{"compound": "amorphous InGaZnO4 of low density (5.24 g/cm³)", "system": "O atom (bonded to 2 In and 2 Zn; 3.35 Å from the defect) at an O vacancy holding one H (charge -1; as H on metal; the missing O was bonded to 1 In, 1 Ga and 1 Zn; nearest metals Ga at 1.7 Å, Zn at 1.9 Å, Zn at 2.9 Å, In at 3.2 Å and In at 3.6 Å)", "method": "r2SCAN", "remark": "such values missed their lab check; a learned potential made the glass; it may ionize in a larger cell; metals trap two of the electrons, and in HSE06 such forms are almost never as stable as charge +1", "¹⁷O quadrupole coupling constant (C_Q) [MHz]": -3.15, "asymmetry η_Q of the quadrupole coupling tensor": 0.89}
{"compound": "amorphous In-Ga oxide (In:Ga = 2:1)", "system": "O atom (bonded to 2 In and 1 Ga; to 3 In and 1 Ga without the defect; 3.20 Å from the defect) at an O vacancy (charge +2; the missing O was bonded to 3 In and 1 Ga; nearest metals Ga at 2.1 Å, In at 2.4 Å, In at 2.6 Å, Ga at 3.2 Å and In at 3.3 Å)", "method": "HSE06 on r2SCAN geometries", "remark": "such values missed their lab check; a learned potential made the glass", "¹⁷O quadrupole coupling constant (C_Q) [MHz]": 5.77}
{"compound": "amorphous In-Ga-Zn oxide (In:Ga:Zn = 2:2:1)", "system": "O atom (bonded to 3 In and 1 Ga; 3.79 Å from the defect) at interstitial H (charge -1; as H on metal; nearest metals Zn at 1.9 Å, In at 1.9 Å, In at 2.1 Å, In at 3.2 Å and In at 3.3 Å)", "method": "HSE06 on r2SCAN geometries", "remark": "such values missed their lab check; a learned potential made the glass; usually not the lowest form at this charge", "¹⁷O quadrupole coupling constant (C_Q) [MHz]": -2.83}
{"compound": "amorphous In-Ga-Zn oxide (In:Ga:Zn = 3:1:2)", "system": "O atom (bonded to 2 In and 1 Ga; 3.79 Å from the defect) at interstitial H (charge +1; as a hydroxyl; nearest metals Ga at 2.7 Å, In at 2.8 Å, In at 2.8 Å, In at 2.8 Å and Zn at 2.9 Å)", "method": "HSE06 on r2SCAN geometries", "remark": "such values missed their lab check; a learned potential made the glass; includes a lasting rearrangement of the glass", "¹⁷O quadrupole coupling constant (C_Q) [MHz]": 4.42}
{"compound": "a-In-Ga-O (cation ratio In:Ga = 1:1)", "system": "O atom (bonded to 2 In and 1 Ga at 1.83 to 2.09 Å), defect-free, quenched sample 1", "method": "LAK on r2SCAN geometries", "remark": "such values missed their lab check; a learned potential made the glass", "¹⁷O quadrupole coupling constant (C_Q) [MHz]": 4.42}
{"compound": "a-Ga-Zn-O (cation ratio Ga:Zn = 1:2)", "system": "O atom (bonded to 2 Ga; to 2 Ga and 1 Zn without the defect; 1.43 Å from the defect) at interstitial H (charge -1; as a hydroxyl; nearest metals Zn at 2.3 Å, Zn at 2.4 Å, Ga at 2.6 Å, Ga at 2.6 Å and Ga at 2.9 Å)", "method": "HSE06 on r2SCAN geometries", "remark": "such values missed their lab check; a learned potential made the glass; metals trap two of the electrons, and in HSE06 such forms are almost never as stable as charge +1", "¹⁷O quadrupole coupling constant (C_Q) [MHz]": -5.83}
{"compound": "amorphous indium gallium zinc oxide with an atomic ratio of In:Ga:Zn = 10:1:1", "system": "O atom (bonded to 3 In; to 4 In without the defect; 2.65 Å from the defect) at an O vacancy (charge +2; the missing O was bonded to 3 In; nearest metals In at 2.4 Å, In at 2.6 Å, In at 2.9 Å, In at 2.9 Å and Zn at 3.2 Å)", "method": "HSE06 on r2SCAN geometries", "remark": "such values missed their lab check; a learned potential made the glass", "¹⁷O quadrupole coupling constant (C_Q) [MHz]": 5.37}
{"compound": "amorphous indium gallium zinc oxide with an atomic ratio of In:Ga:Zn = 2:3:1", "system": "O atom (bonded to 2 In and 1 Ga; 3.20 Å from the defect) at interstitial H (charge -1; as H on metal; nearest metals Ga at 1.8 Å, In at 2.0 Å, Ga at 2.8 Å, Ga at 3.0 Å and Ga at 3.2 Å)", "method": "LAK on r2SCAN geometries", "remark": "such values missed their lab check; a learned potential made the glass; usually not the lowest form at this charge", "¹⁷O quadrupole coupling constant (C_Q) [MHz]": 4.73}
{"compound": "amorphous indium gallium zinc oxide with an atomic ratio of In:Ga:Zn = 2:1:2", "system": "O atom (bonded to 1 In and 3 Zn at 1.99 to 2.24 Å), defect-free, quenched sample 3", "method": "LAK on r2SCAN geometries", "remark": "such values missed their lab check; a learned potential made the glass", "¹⁷O quadrupole coupling constant (C_Q) [MHz]": -3.33}
{"compound": "amorphous indium gallium zinc oxide with an atomic ratio of In:Ga:Zn = 1:3:2", "system": "O atom (bonded to 1 In and 2 Ga; 3.00 Å from the defect) at an O vacancy holding two H (charge 0; as two H on metals; the missing O was bonded to 2 In and 1 Ga; nearest metals In at 1.8 Å, Ga at 1.8 Å, In at 2.3 Å, Ga at 3.1 Å and Ga at 3.2 Å)", "method": "r2SCAN", "remark": "such values missed their lab check; a learned potential made the glass", "¹⁷O quadrupole coupling constant (C_Q) [MHz]": 5.58, "asymmetry η_Q of the quadrupole coupling tensor": 0.47}
{"compound": "amorphous indium gallium zinc oxide with an atomic ratio of In:Ga:Zn = 1:1:2", "system": "O atom (bonded to 2 Ga and 1 Zn; 2.59 Å from the defect) at interstitial H (charge -1; as H on metal; nearest metals Ga at 1.6 Å, Ga at 2.4 Å, In at 2.4 Å, Zn at 2.5 Å and Zn at 3.2 Å)", "method": "HSE06 on r2SCAN geometries", "remark": "such values missed their lab check; a learned potential made the glass; usually not the lowest form at this charge", "¹⁷O quadrupole coupling constant (C_Q) [MHz]": 7.05}
{"compound": "amorphous indium gallium zinc oxide with an atomic ratio of In:Ga:Zn = 5:1:6", "system": "O atom (bonded to 2 In and 2 Zn at 1.96 to 2.12 Å), defect-free, quenched sample 3", "method": "r2SCAN with semicore states", "remark": "such values missed their lab check; a learned potential made the glass", "¹⁷O quadrupole coupling constant (C_Q) [MHz]": 3.33}
{"compound": "amorphous indium gallium zinc oxide with an atomic ratio of In:Ga:Zn = 1:2:1", "system": "O atom (bonded to 2 In and 1 Ga; 2.96 Å from the defect) at an O vacancy (charge 0; the missing O was bonded to 1 In, 2 Ga and 1 Zn; nearest metals Ga at 1.6 Å, In at 1.7 Å, Ga at 2.1 Å, Zn at 2.5 Å and Zn at 3.6 Å)", "method": "HSE06 on r2SCAN geometries", "remark": "such values missed their lab check; a learned potential made the glass", "¹⁷O quadrupole coupling constant (C_Q) [MHz]": 4.68}
{"compound": "amorphous In2O3", "system": "O atom (bonded to 3 In; 3.15 Å from the defect) at an O vacancy holding two H (charge +2; as one H on metal and a hydroxyl; the missing O was bonded to 4 In; nearest metals In at 2.0 Å, In at 2.3 Å, In at 2.4 Å, In at 3.0 Å and In at 3.7 Å)", "method": "LAK on r2SCAN geometries", "remark": "such values missed their lab check; a learned potential made the glass", "¹⁷O quadrupole coupling constant (C_Q) [MHz]": 3.99}
{"compound": "amorphous indium gallium zinc oxide with an atomic ratio of In:Ga:Zn = 4:2:3", "system": "O atom (neighbours In at 2.06 Å (which has 5 O), Zn at 2.07 Å (4 O), In at 2.13 Å (5 O), In at 2.30 Å (6 O); 2.76 Å from the defect) at interstitial H (charge -1; as H on metal; nearest metals Zn at 1.7 Å, Zn at 1.8 Å, In at 2.4 Å, In at 3.2 Å and Ga at 3.2 Å)", "method": "LAK on r2SCAN geometries", "remark": "such values missed their lab check; a learned potential made the glass; usually not the lowest form at this charge; includes a lasting rearrangement of the glass; the sign means little, as η is near 1", "¹⁷O quadrupole coupling constant (C_Q) [MHz]": 1.98, "asymmetry η_Q of the quadrupole coupling tensor": 0.81}
{"compound": "amorphous indium gallium zinc oxide with an atomic ratio of In:Ga:Zn = 5:1:3", "system": "O atom (of a hydroxyl; neighbours Zn at 2.04 Å (which has 5 O), In at 2.13 Å (6 O), In at 2.47 Å (4 O); H at 0.985 Å; 0.98 Å from the defect) at interstitial H (charge -1; as a hydroxyl; nearest metals Zn at 2.4 Å, In at 2.5 Å, In at 2.6 Å, In at 2.9 Å and In at 3.1 Å)", "method": "r2SCAN", "remark": "such values missed their lab check; a learned potential made the glass; it may ionize in a larger cell; metals trap two of the electrons, and in HSE06 such forms are almost never as stable as charge +1; includes a lasting rearrangement of the glass", "¹⁷O quadrupole coupling constant (C_Q) [MHz]": -4.65, "asymmetry η_Q of the quadrupole coupling tensor": 0.46}
{"compound": "amorphous indium gallium zinc oxide with an atomic ratio of In:Ga:Zn = 1:1:4", "system": "O atom (bonded to 2 In and 1 Zn at 1.90 to 2.12 Å), defect-free, quenched sample 2", "method": "r2SCAN", "remark": "such values missed their lab check; a learned potential made the glass", "¹⁷O quadrupole coupling constant (C_Q) [MHz]": 4.39, "asymmetry η_Q of the quadrupole coupling tensor": 0.48}
{"compound": "a-In-Zn-O (cation ratio In:Zn = 1:1)", "system": "O atom (of a hydroxyl; neighbours Zn at 2.04 Å (which has 4 O), In at 2.21 Å (6 O), In at 2.25 Å (6 O); H at 1.008 Å; 1.01 Å from the defect) at interstitial H (charge +1; as a hydroxyl; nearest metals In at 2.3 Å, Zn at 2.5 Å, In at 2.6 Å, In at 2.6 Å and In at 2.9 Å)", "method": "LAK on r2SCAN geometries", "remark": "such values missed their lab check; a learned potential made the glass; the sign means little, as η is near 1", "¹⁷O quadrupole coupling constant (C_Q) [MHz]": 3.80, "asymmetry η_Q of the quadrupole coupling tensor": 0.90}
{"compound": "amorphous indium gallium zinc oxide with an atomic ratio of In:Ga:Zn = 1:4:1", "system": "O atom (bonded to 3 Ga; 2.25 Å from the defect) at interstitial H (charge +1; as a hydroxyl; nearest metals Ga at 2.3 Å, Zn at 2.5 Å, Ga at 2.5 Å, Ga at 2.5 Å and Zn at 2.8 Å)", "method": "r2SCAN", "remark": "such values missed their lab check; a learned potential made the glass", "¹⁷O quadrupole coupling constant (C_Q) [MHz]": 3.91, "asymmetry η_Q of the quadrupole coupling tensor": 0.81}
{"compound": "amorphous In-Ga-Zn oxide (In:Ga:Zn = 4:1:1)", "system": "O atom (bonded to 3 In and 1 Zn; 3.37 Å from the defect) at an O vacancy holding one H (charge +1; as H on metal; the missing O was bonded to 3 In and 1 Zn; nearest metals In at 2.0 Å, In at 2.2 Å, Zn at 2.3 Å, In at 2.4 Å and Zn at 3.2 Å)", "method": "LAK on r2SCAN geometries", "remark": "such values missed their lab check; a learned potential made the glass; the sign means little, as η is near 1", "¹⁷O quadrupole coupling constant (C_Q) [MHz]": 1.58}
{"compound": "amorphous Ga-Zn oxide (Ga:Zn = 1:5)", "system": "O atom (bonded to 2 Ga and 1 Zn; 2.91 Å from the defect) at an O vacancy (charge 0; the missing O was bonded to 2 Ga and 1 Zn; nearest metals Ga at 1.4 Å, Ga at 1.6 Å, Zn at 1.7 Å, Zn at 3.3 Å and Zn at 3.4 Å)", "method": "r2SCAN", "remark": "such values missed their lab check; a learned potential made the glass", "¹⁷O quadrupole coupling constant (C_Q) [MHz]": 5.49, "asymmetry η_Q of the quadrupole coupling tensor": 0.56}